{"compound": "Hf3S2Se2Te2", "system": "ultrathin sheet, +1% equibiaxial in-plane strain", "method": "DFT (PBEsol)", "remark": "doubtful", "DOS near E_F (about ±0.2 eV) [states/eV per atom]": 0.137}
{"compound": "SnCdSeTe", "space_group": "R3m", "method": "PET-OMAD-S (machine-learned potential)", "remark": "doubtful: it includes the strain energy of another functional's geometry", "ΔE_f [eV per atom]": -0.34}
{"compound": "hexagonal Y2BiP3 (yttrium bismuth phosphide)", "space_group": "P-6m2, no. 187", "method": "PET-MAD-S 1.6 (machine-learned potential)", "c44 [GPa]": 37.44}
{"compound": "SnSSe", "system": "ultrathin sheet", "method": "DFT (PBE)", "remark": "doubtful", "EA [eV]": 5.45}
{"compound": "rhombohedral HfZrO4 (hafnium zirconate)", "space_group": "R-3m, no. 166", "method": "DFT (PBEsol)", "theoretical band-gap energy [eV]": 3.43}
{"compound": "orthorhombic Ba2CaTi3O9 (barium calcium titanium oxide)", "space_group": "Cmmm, no. 65", "system": "applied [001]–[100] shear of +2.4%", "method": "AM05", "remark": "doubtful: the result may have an error that comes from the set-up or the analysis", "electron band mass [m_0]": 0.54}
{"compound": "hexagonal Li6CSe", "space_group": "P-6m2, no. 187", "method": "MACE-MPA-0 (machine-learned potential)", "B_0 [GPa]": 41}
{"compound": "MnIr2NiAl4", "space_group": "Cmmm", "method": "DFT (PBEsol)", "theoretical band-gap energy [eV]": 0.00}
{"compound": "tetragonal CuF2 (copper difluoride)", "space_group": "P42/mnm, no. 136", "method": "r2SCAN+D3(BJ)-ATM", "net magnetization [μB per atom]": 0.33}
{"compound": "NaBiSSe", "space_group": "I41md", "system": "-1.5% biaxial strain in the (110) plane", "method": "DFT (PBE)", "a [Å]": 5.810, "c-axis length [Å]": 11.88, "theoretical density [g/cm³]": 5.686, "average nearest-neighbor distance ⟨d_NN⟩ [Å]": 2.848, "d_min(S–first shell) [Å]": 2.790, "d_max from S to its first coordination shell [Å]": 2.980}
{"compound": "orthorhombic BaPbSn2O6 (barium lead tin oxide)", "space_group": "Amm2, no. 38", "system": "biaxial ε_∥ = -3%, (100) plane", "method": "PET-OMat-S (machine-learned potential)", "strain-induced change in total energy [meV per atom]": 22.91, "half-trace of the in-plane stress tensor (compression negative) [GPa]": -9.039}
{"compound": "Mn3Fe3Pb2", "space_group": "P-6m2", "method": "DFT-LDA", "ΔE_f [eV per atom]": 0.39}
{"compound": "Cd3ZnTe4", "space_group": "P-43m", "method": "CHGNet 0.3.0 (machine-learned potential)", "B_0 [GPa]": 34}
{"compound": "trigonal GaAlP2 (gallium aluminum phosphide)", "space_group": "P3m1, no. 156", "method": "DFT (PBEsol)", "cell volume per atom [Å³/atom]": 20.3}
{"compound": "InTe (indium(II) telluride)", "system": "ultrathin sheet", "method": "r2SCAN meta-GGA", "theoretical band-gap energy [eV]": 1.80}
{"compound": "LiMn3Fe2O8", "space_group": "R3m", "system": "at 3 GPa", "method": "DFT (PBEsol)", "cell volume per atom [Å³/atom]": 9.3}
{"compound": "orthorhombic BAl2PAs2", "space_group": "Imm2, no. 44", "method": "HSE06@PBE", "theoretical smallest valence-to-conduction band gap at the same k-point [eV]": 1.421}
{"compound": "trigonal Pb3S2Se", "space_group": "P-3m1, no. 164", "system": "ε_[11-20] = +1.5%, uniaxial", "method": "DFT (PBEsol)", "a [Å]": 4.224, "c-axis length [Å]": 20.56, "theoretical density [g/cm³]": 7.923, "average nearest-neighbor distance ⟨d_NN⟩ [Å]": 2.973, "d_min(Pb–first shell) [Å]": 2.950, "d_max from Pb to its first coordination shell [Å]": 3.044}
{"compound": "natrite (disodium carbonate)", "method": "GLLB-SC", "electron band mass [m_0]": 0.67}
{"compound": "orthorhombic Ru-Ir-Cu-Al compound RuIrCu6Al8", "space_group": "Cmmm, no. 65", "system": "ε_[100] = -0.5%, uniaxial", "method": "DFT (PBE)", "d_max from Cu to its first coordination shell [Å]": 3.112, "⟨ε_⊥⟩ [%]": 0.197}
{"compound": "tetragonal Pd-Pb compound PdPb2", "space_group": "I4/mcm, no. 140", "system": "biaxial ε_∥ = +3%, (001) plane", "method": "DFT-LDA", "DOS near E_F (about ±0.2 eV) [states/eV per atom]": 0.540}
{"compound": "monoclinic Ge2Sb2Te5 (GST225)", "space_group": "Cm, no. 8", "method": "PET-OMat-S (machine-learned potential)", "ΔE_f [eV per atom]": -0.08, "measured": "Ge2Sb2Te5 (layered tetradymite-like, P-3m1): formation enthalpy -96.16 kJ/mol (298 K, silver-saturated, extrapolated from 455-505 K, EMF of galvanic cells)"}
{"compound": "rhombohedral CdAl4As4S", "space_group": "R3m, no. 160", "method": "r2SCAN meta-GGA", "hole effective mass (harmonic mean over directions) [m_0]": 0.327}
{"compound": "hexagonal Ni-Cu-Sn compound NiCuSn2", "space_group": "P-6m2, no. 187", "method": "DFT (PBE)", "cell volume per atom [Å³/atom]": 18.3}
{"compound": "CdSc2SnO6", "space_group": "P-6m2", "method": "MACE-MPA-0 (machine-learned potential)", "c44 [GPa]": 39.14, "Hill-averaged Poisson ratio": 0.415, "speed of sound (longitudinal, polycrystalline) [km/s]": 5.214, "transverse sound velocity v_t of the polycrystalline aggregate [km/s]": 1.986, "Θ_D (elastic) [K]": 280.7}
{"compound": "orthorhombic BAl3As4", "space_group": "Amm2, no. 38", "system": "Pm-type ordering", "method": "DFT (PBEsol)", "a [Å]": 3.842, "b [Å]": 7.747, "c-axis length [Å]": 11.02, "theoretical density [g/cm³]": 3.962, "average nearest-neighbor distance ⟨d_NN⟩ [Å]": 2.276}
{"compound": "monoclinic GaAl3N4 (gallium aluminum nitride)", "space_group": "Pm, no. 6", "system": "ε_[100] = -3%, uniaxial", "method": "DFT (PBE)", "hole effective mass (harmonic mean over directions) [m_0]": 0.645, "strain-induced change in total energy [meV per atom]": 10.02, "applied uniaxial stress (σ > 0 for tension) [GPa]": -9.421}
{"compound": "cubic HfSiO4 (hafnium(IV) silicate)", "space_group": "F-43m, no. 216", "system": "constrained to the GeSiO4 lattice", "method": "DFT (PBE)", "mean Hf-site bond distance (CN = 4) [Å]": 1.817}
{"compound": "orthorhombic SiGe9", "space_group": "Imm2, no. 44", "method": "DFT (PBEsol)", "theoretical band-gap energy [eV]": 0.21}
{"compound": "orthorhombic GaB5N4P2", "space_group": "Amm2, no. 38", "system": "1.5 GPa", "method": "PBE+D3(BJ)", "remark": "doubtful: the gap is so narrow that the bands may be crossed or inverted", "theoretical band-gap energy [eV]": 0.03}
{"compound": "alpha-LiH2N", "space_group": "I-4, no. 82", "system": "6 GPa", "method": "HSE06@PBE", "theoretical smallest valence-to-conduction band gap at the same k-point [eV]": 5.683}
{"compound": "trigonal Fe-Co-Pt compound Fe3Co2Pt", "space_group": "P-3m1, no. 164", "method": "DFT (PBEsol)", "net magnetization [μB per atom]": 2.04}